| formula | theory | energy relative to the starting structure [eV] |
|---|---|---|
| Si: the Si(001) surface with 1 P and 1 H added, and 3 Si removed, structure 2a6cd0 | PBEsol | 0.08 |